Computed values

## orthorhombic Au2(SeO3)2(SeO4) (Cmc21), Cd_Au
r2SCAN+rVV10 with HSE06 band edges results
remark: further charges may be stable
number of unpaired electrons in the 0 charge state: 1
number of unpaired electrons in the -1 charge state: 0.00

## K2Zn(H2P2O7)2·2H2O (P-1), Ba on K's site
r2SCAN with HSE06 band edges results
number of unpaired electrons in the +1 charge state: 0.00
number of unpaired electrons in the 0 charge state: 1
number of unpaired electrons in the -1 charge state: 0.00

## orthorhombic BaSbO2Cl (Cmcm), Sn_Sb
r2SCAN with HSE06 band edges results
number of unpaired electrons in the +1 charge state: 0.00
number of unpaired electrons in the 0 charge state: 1
number of unpaired electrons in the -1 charge state: 0.00

## orthorhombic Cd2ZnS3 (Imm2), S_i
r2SCAN with HSE06 band edges results
number of unpaired electrons in the +2 charge state: 0.00
number of unpaired electrons in the +1 charge state: 1
number of unpaired electrons in the 0 charge state: 0.00

## RbBaScSi3O9 (P21/c), Ba vacancy
r2SCAN with HSE06 band edges results
remark: further charges may be stable
number of unpaired electrons in the -1 charge state: 1
number of unpaired electrons in the -2 charge state: 0.00

## orthorhombic ordered Ga0.2Al0.8Sb (Imm2), Sb_Ga
r2SCAN+rVV10 with HSE06 band edges results
number of unpaired electrons in the +2 charge state: 0.00
number of unpaired electrons in the +1 charge state: 1
number of unpaired electrons in the 0 charge state: 0.00
number of unpaired electrons in the -2 charge state: 0.00

## pyrite-type RuS2, V_Ru
r2SCAN with HSE06 band edges results
number of unpaired electrons in the 0 charge state: 0.00
number of unpaired electrons in the -1 charge state: 1
number of unpaired electrons in the -2 charge state: 0.00

## La2Ti2SiO9 (C2/m), O vacancy, site 8j at 0.16 0.26 0.48
r2SCAN with HSE06 band edges results
remark: further charges may be stable
number of unpaired electrons in the +2 charge state: 0.00
number of unpaired electrons in the +1 charge state: 1

## CdZn3O4 (Pmn21), Cd vacancy
r2SCAN with HSE06 band edges results
number of unpaired electrons in the -1 charge state: 1
number of unpaired electrons in the -2 charge state: 0.00

## γ-GaSe (R3m), I_Se, Wyckoff position 3a (0, 0, 0.29)
r2SCAN+rVV10 with HSE06 band edges results
number of unpaired electrons in the +1 charge state: 0.00
number of unpaired electrons in the 0 charge state: 1
number of unpaired electrons in the -1 charge state: 0.00

## triclinic La3Mo4O16F (P-1), V_La, on the 2i (0.11, 0.16, 0.24) site
r2SCAN with HSE06 band edges results
number of unpaired electrons in the +2 charge state: 1
number of unpaired electrons in the +1 charge state: 2
number of unpaired electrons in the -3 charge state: 0.00

## Ba2ScO3F (I4mm), Sc vacancy
r2SCAN with HSE06 band edges results
number of unpaired electrons in the +2 charge state: 1
number of unpaired electrons in the +1 charge state: 0.00
number of unpaired electrons in the -2 charge state: 1
number of unpaired electrons in the -3 charge state: 0.00

## MgAl2O4 (Cmcm), N on O's site, site 4a at 0 0 0
r2SCAN with HSE06 band edges results
remark: further charges may be stable
number of unpaired electrons in the 0 charge state: 1
number of unpaired electrons in the -1 charge state: 0.00

## rhombohedral Ba2LaSbO6 (R-3), K_Ba
r2SCAN with HSE06 band edges results
number of unpaired electrons in the +1 charge state: 0.00
number of unpaired electrons in the 0 charge state: 1
number of unpaired electrons in the -1 charge state: 0.00

## RuPSe (P21/c), F on Se's site
r2SCAN with HSE06 band edges results
number of unpaired electrons in the +1 charge state: 0.00
number of unpaired electrons in the 0 charge state: 1
number of unpaired electrons in the -1 charge state: 0.00

## α-GaN, Cl_i
r2SCAN with HSE06 band edges results
remark: further charges may be stable
number of unpaired electrons in the +1 charge state: 0.00
number of unpaired electrons in the 0 charge state: 1